Calculated properties

Formula	Space group	System	Method	Remark	Result
PdPtSTe	R3m	2D sheet, 4-layer-thick film	LDA	doubtful	work function 5.78 eV
WMoSe3Te	P3m1	I substitutional on Se (ISe) (site 6 of 6), 5.56% I doping	rev-vdW-DF2	-	calculated largest gap near EF 0.344 eV; calculated energy separation between the highest filled and lowest empty states 0.000 eV
CsAuSe	Cmcm	neutral Cu interstitial, 24-atom cell, from the pure elements	TPSS	doubtful: it includes the strain energy of another functional's geometry	E_form 2.29 eV
Al8As7Sb	Pm	neutral Sb-on-As antisite (site 6 of 7), 32-atom cell, from the pure elements	LDA	doubtful: it includes the strain energy of another functional's geometry	E_form 0.78 eV
PbSbO2Cl	Cmcm	In substitutional on Pb (InPb), 1 out of 6	PBE	doubtful	maximum site-projected spin moment 0.182 μB
MnBiFeRuO6	R3	-	PBE	not the ground state	maximum site-projected spin moment 3.365 μB
maldonite (Au2Bi)	-	neutral Au-site vacancy (VAu), periodic cell with 24 atoms	r2SCAN	doubtful	density of states N(E) averaged over approximately EF ± 0.4 eV 0.272 states/eV per atom
Pb6S5Se(100) surface	C2/m	6.4 Å thick film	HSE06	-	electron affinity 4.13 eV